Computed values

| Crystal | Space group | Method | Direction-averaged hole mass mh (harmonic mean) [mₑ] |
|---|---|---|---|
| ZnBe2N2 | P-3m1 | DFT-LDA | 0.622 |